Computed values

compound; space group; functional; remark; result
Y5PdS4; C2/m; r²SCAN; metallic, and in good metals electrons carry most of the heat; "ratio of bulk modulus to shear modulus 1.80; P-wave velocity V_P 5.42 km/s; transverse sound velocity 3.06 km/s; average acoustic velocity 3.40 km/s; Debye temperature 363 K; minimal lattice thermal conductivity (k_min) 0.82 W/(m·K)"
SrPbCl4; I4_1/amd; r2SCAN+rVV10; -; "minimum Pb–Cl interatomic distance 3.01 Å; minimum Sr–Cl interatomic distance 3.01 Å"
Sc2ZrAu3; P2/m; r²SCAN; -; "magnitude of m_s(Zr) with SOC 0.40 μB; total spin magnetic moment with spin-orbit coupling 0.80 μB per formula unit"
Ho2CrO6; C2/c; r²SCAN; -; "minimum Cr–O interatomic distance 1.62 Å; minimum Ho–O interatomic distance 2.22 Å"
La3RhO6; R-3; r²SCAN; -; "ratio of bulk modulus to shear modulus 2.79; P-wave velocity V_P 5.31 km/s; transverse sound velocity 2.62 km/s; average acoustic velocity 2.94 km/s; Debye temperature 351 K; minimal lattice thermal conductivity (k_min) 0.94 W/(m·K)"
Mg2Ir2Zn3; C2/m; r²SCAN; -; Fermi-level density of states 0.26 per eV per atom
Li3Cu3Ta2S8; I222; HSE06; -; calculated E_gap 3.2 eV
Sc2Ru6BC; Fm-3m; r²SCAN; -; "C 2p orbital occupancy per atom 3.1; barycentre of the filled part of the C 2p band referenced to the Fermi energy -5.42 eV"
InTi5Se8; C2/m; r²SCAN; -; "electric field gradient V_zz at In 1.86 ×10²¹ V/m²; η of the EFG at In 0.09; magnitude of the In quadrupole coupling constant 34.7 MHz; frequency of the uppermost In NQR line 5.78 MHz"
Ba2NdMoO6; P-1; r2SCAN+U; -; "electron effective mass at 39° from the normal to the bc plane 0.63 m0; conduction-band effective mass at 24° from the normal to the (001) plane 0.65 m0; effective electron mass along a direction 44° from [010] 41 m0"
Tl3Mn2VSe6; C2/m; r²SCAN; -; net spin moment 0.8 μ_B/atom
IrPd; Pmmn; r²SCAN; -; mean imaginary part of the interband dielectric function from 800 to 2500 nm 104
Ni6SbTe2; I4mm; r²SCAN; -; "σ_abs/V for a small spherical nanoparticle in water at λ = 400–700 nm 24 μm²/μm³; σ_abs/V for a small spherical nanoparticle in water at λ = 700–1350 nm 5.4 μm²/μm³"
LaPt4Zn; P-6m2; r²SCAN; -; "magnitude of the Zn quadrupole coupling constant 26.6 MHz; frequency of the uppermost Zn NQR line 7.99 MHz"
K3Pd3As2; R-3m; r2SCAN+rVV10; -; "wavelength of the dip in R(λ) 500 nm; dip reflectivity R_dip 14 %"
NaLi2TcO4; I-42m; r²SCAN; -; calculated minimum direct band gap 1.79 eV
NiCr2S4; C2/m; r²SCAN; -; "elastic modulus c11 134 GPa; elastic modulus c12 33.5 GPa; elastic modulus c13 43.9 GPa; elastic modulus c22 176 GPa; elastic modulus c23 57.4 GPa; elastic modulus c33 160 GPa"
Sc6ZnGa3; P2_1/m; r²SCAN; -; "Bader volume averaged over Sc sites 13.5 Å^3; Bader volume averaged over Zn sites 29.1 Å^3; Bader volume averaged over Ga sites 29.2 Å^3"
Sr2Rh6P5; I4/mmm; r²SCAN; -; mean imaginary part of the interband dielectric function from 800 to 2500 nm 25
SrLa4Al5; P4/mmm; r²SCAN; -; "La 5d orbital occupancy per atom 2.3; barycentre of the filled part of the La 5d band referenced to the Fermi energy -1.91 eV; La 4f orbital occupancy per atom 0.2; barycentre of the filled part of the La 4f band referenced to the Fermi energy -1.00 eV; Al 3p orbital occupancy per atom 2.0; barycentre of the filled part of the Al 3p band referenced to the Fermi energy -1.42 eV"
Li2SrCaBr6; R3; r2SCAN + SOC; -; "spin-orbit-induced spin splitting in the valence band 0.00 meV; spin-splitting energy ΔE (CB) 0.00 meV"
BiAlS; C2/m; r2SCAN+rVV10; -; "partial DOS of Bi 6s states at E_F per eV and Bi atom 0.013; partial DOS of Bi 6p states at E_F per eV and Bi atom 0.18; partial DOS of Al 3p states at E_F per eV and Al atom 0.011; partial DOS of S 3p states at E_F per eV and S atom 0.009"
YbMgPd; Pnma; r²SCAN; -; "Im ε_inter at ħω = 0.5 eV 112; Im ε_inter at ħω = 0.75 eV 59; Im ε_inter at ħω = 1 eV 38; Im ε_inter at ħω = 1.25 eV 31; Im ε_inter at ħω = 1.5 eV 25; Im ε_inter at ħω = 2 eV 15"
BaPtP2; Cm; r²SCAN; -; density of states at the Fermi level with spin-orbit coupling 0.03 per eV per atom